Calculated properties

intermetallic Zr$_{5}$AlPb$_{2}$ (I4/mcm, #140), (101) facet, 9.9 Å film | HSEsol (remark: doubtful: it includes the strain energy of another functional's geometry) | surface energy γ 1.75 J/m2